Calculated properties

PBEsol gives HgZnSe2 (Cm) (Pm order with 50% unlike pairs) a relative energy vs. R3m ordering of -0.002 meV per atom.
HSE06 gives BaCaSeTe (P2/m) (Pm chemical order, 67% hetero-pairs) a relative energy vs. R3m ordering of 24.09 meV per atom.
r2SCAN gives AgInSe2 (Pm) (Pm chemical order, 67% hetero-pairs) (remark: doubtful: it includes the strain energy of another functional's geometry) a relative energy vs. R3m ordering of -70.04 meV per atom.
LDA predicts that Cs5AuAsP (R-3m) (R-3m chemical order, 100% hetero-pairs) (remark: doubtful: it includes the strain energy of another functional's geometry) has a relative energy vs. R3m ordering of 0.014 meV per atom.
MACE-MPA-0 (machine-learned potential) gives Bi3InSe6 (R-3m) (R-3m chemical order, 0% hetero-pairs) (remark: doubtful: it includes the strain energy of another functional's geometry) a relative energy vs. R3m ordering of 3.648 meV per atom.
WC predicts that WHf3S4Se4 (Cm) (Cm order with 33% unlike pairs) (remark: doubtful: it includes the strain energy of another functional's geometry) has a relative energy vs. R3m ordering of -30.14 meV per atom.
OFR2 predicts that TaTiNbW4Cr (R-3m) (R-3m order with 100% unlike pairs) (remark: doubtful: it includes the strain energy of another functional's geometry) has a relative energy vs. R3m ordering of -0.453 meV per atom.
PBEsol predicts that Hg2Cd2S2TeSe (Cm) (Cm atomic arrangement) has a relative energy vs. R3m ordering of -12.16 meV per atom.
LDA gives Bi3SbTe6 (R-3m) (R-3m chemical order, 17% hetero-pairs) (remark: doubtful: it includes the strain energy of another functional's geometry) a relative energy vs. R3m ordering of -0.075 meV per atom.
PET-MAD-S 1.6 (machine-learned potential) predicts that RaSrSTe (P2/m) (Pm chemical order, 67% hetero-pairs) has a relative energy vs. R3m ordering of 55.41 meV per atom.
WC gives Mg3HgTeSe3 (Imm2) (remark: doubtful: it includes the strain energy of another functional's geometry) a relative energy vs. R3m ordering of 2.632 meV per atom.
RPA@r2SCAN gives Mo3WSe8 (Cm) a relative energy vs. R3m ordering of -3.914 meV per atom.
MS2 gives Rb3NbSe3Te (Cmc21) (Cm chemical order, 40% hetero-pairs) (remark: doubtful: it includes the strain energy of another functional's geometry) a relative energy vs. R3m ordering of -0.102 meV per atom.
MACE-MPA-0 (machine-learned potential) gives Ag3NbSeTe3 (Ima2) a relative energy vs. R3m ordering of 2.655 meV per atom.
HISS gives Ca3Ni7SiGe (R-3m) (R-3m order with 100% unlike pairs) (remark: doubtful: it includes the strain energy of another functional's geometry) a relative energy vs. R3m ordering of 0.018 meV per atom.
HSE06 gives TaRuCu3Pt (Cc) (remark: doubtful: it includes the strain energy of another functional's geometry) a relative energy vs. R3m ordering of -11.50 meV per atom.
LDA+U gives BeZn3TeS3 (R3m) (Cm chemical order, 50% hetero-pairs) a relative energy vs. R3m ordering of 0.000 meV per atom.
MS1 predicts that Rb4BeAsP (P1) (remark: doubtful: it includes the strain energy of another functional's geometry) has a relative energy vs. R3m ordering of 0.290 meV per atom.
r2SCAN0 predicts that Mg2CdZnS4 (P1) (remark: doubtful: it includes the strain energy of another functional's geometry) has a relative energy vs. R3m ordering of -10.47 meV per atom.
HSE06 gives NbCo3NiAg (Cm) (Cm order with 33% unlike pairs) (remark: doubtful: it includes the strain energy of another functional's geometry) a relative energy vs. R3m ordering of -11.17 meV per atom.
LDA predicts that ZrPtNi3Pd (Cm) (Cm order with 42% unlike pairs) (remark: doubtful: it includes the strain energy of another functional's geometry) has a relative energy vs. R3m ordering of -5.488 meV per atom.
PET-OMat-S (machine-learned potential) gives Au2InSn (Pm) (Pm chemical order, 100% hetero-pairs) a relative energy vs. R3m ordering of 9.272 meV per atom.
vdW-DF3-opt1 predicts that Ca3Cu7MgZn (R-3m) (R-3m order with 100% unlike pairs) (remark: doubtful: it includes the strain energy of another functional's geometry) has a relative energy vs. R3m ordering of 0.505 meV per atom.
PBEsol gives In2AsSb (F-43m) a relative energy vs. R3m ordering of 0.059 meV per atom.